Calculated properties

- Mn2Ir3Zn [P4/mmm, No. 123], at the lattice parameters of W2Ir3Zn: GGA-PBEsol mean distance to the closest neighbouring atom 2.643 Å, average distance from the Mn site to its 12 nearest neighbors 2.693 Å
- AlSiO3 [P-31m, No. 162], uniaxial ε_[1-100] = +2%, ε⊥ = 0: HSE mean distance to the closest neighbouring atom 1.711 Å, shortest Si–X distance (X in the first shell) 1.662 Å, maximum first-shell Si–neighbour separation r_max 1.668 Å
- Ba4Au2BiP [Pmmm], +2.25% shear strain between [001] and [010]: HSE mean distance to the closest neighbouring atom 3.444 Å, shortest Au–X distance (X in the first shell) 3.408 Å, maximum first-shell Au–neighbour separation r_max 4.075 Å
- IrCo5Ag2 [Amm2, No. 38], uniaxial ε_[001] = +1%, ε⊥ = 0: GGA-PBEsol mean distance to the closest neighbouring atom 2.475 Å, shortest Co–X distance (X in the first shell) 2.388 Å, maximum first-shell Co–neighbour separation r_max 2.718 Å
- galena (PbS), under biaxial strain of +1% in the (110) plane, other dimensions fixed: r²SCAN mean distance to the closest neighbouring atom 3.002 Å, shortest S–X distance (X in the first shell) 3.002 Å, maximum first-shell S–neighbour separation r_max 3.017 Å
- HfZrTi6N8 [Fmmm, No. 69], shear strain of +1.5% between the [100] and [010] directions: r²SCAN mean distance to the closest neighbouring atom 2.126 Å, shortest Zr–X distance (X in the first shell) 2.189 Å, maximum first-shell Zr–neighbour separation r_max 2.218 Å
- PdCu2F5 [C2/m], on the lattice of PdAg2F5: GGA-PBEsol mean distance to the closest neighbouring atom 1.925 Å
- ordered InAs0.4Sb0.6 [Immm, No. 71], at the lattice parameters of In5P2Sb3: r²SCAN mean distance to the closest neighbouring atom 2.861 Å, average distance from the As site to its 6 nearest neighbors 2.852 Å
- ordered Hf0.25Zr0.75S2 [C2/m, No. 12], shear strain of +3.6% between the [010] and [100] directions: r2SCAN+D3(BJ) mean distance to the closest neighbouring atom 2.546 Å, shortest Hf–X distance (X in the first shell) 2.535 Å, maximum first-shell Hf–neighbour separation r_max 2.546 Å
- HfVS2Se2 [P-3m1, No. 164], at the lattice parameters of HfTaS2Se2: rVV10 mean distance to the closest neighbouring atom 2.560 Å, average distance from the V site to its 6 nearest neighbors 2.563 Å
- CdHg2ZnTe4 [R3m, No. 160], at the lattice parameters of PbHg2ZnTe4: r²SCAN mean distance to the closest neighbouring atom 3.016 Å, average distance from the Cd site to its 6 nearest neighbors 3.072 Å
- SrCu2O2 [I41/amd], +3% biaxial strain in the (100) plane, other dimensions held: r²SCAN mean distance to the closest neighbouring atom 1.995 Å, shortest O–X distance (X in the first shell) 1.854 Å, maximum first-shell O–neighbour separation r_max 1.863 Å